r2SCAN gives a Ga atom (bonded to 4 O; 2.55 Å from the defect) at interstitial H (charge -1; as H on metal; nearest metals In at 1.8 Å, Ga at 1.9 Å, Ga at 2.5 Å, Ga at 2.8 Å and In at 3.8 Å) in InGaZnO4 quenched into the amorphous state at 3 K ps⁻¹ (remark: not checked against measurements; a learned potential made the glass; usually not the lowest form at this charge; includes a lasting rearrangement of the glass; without the cell's charged background, about 0.2 eV higher per unit of positive charge; with the core hole its sign may differ) a Ga 1s binding energy shift in the initial-state approximation, relative to the Ga mean in the pristine film of 0.02 eV and a Ga 1s binding energy shift in the initial-state approximation, relative to the same atom without the defect of -0.23 eV.
r2SCAN predicts that a Ga atom (bonded to 5 O; 3.81 Å from the defect) at interstitial H (charge -1; as H on metal; nearest metals Ga at 1.5 Å, Ga at 2.9 Å, Ga at 2.9 Å, Ga at 3.0 Å and Ga at 3.3 Å) in Ga2O3 in the amorphous state (remark: not checked against measurements; a learned potential made the glass; usually not the lowest form at this charge; without the cell's charged background, about 0.2 eV higher per unit of positive charge; with the core hole its sign may differ) has a Ga 1s binding energy shift in the initial-state approximation, relative to the Ga mean in the pristine film of -0.06 eV and a Ga 1s binding energy shift in the initial-state approximation, relative to the same atom without the defect of -0.08 eV.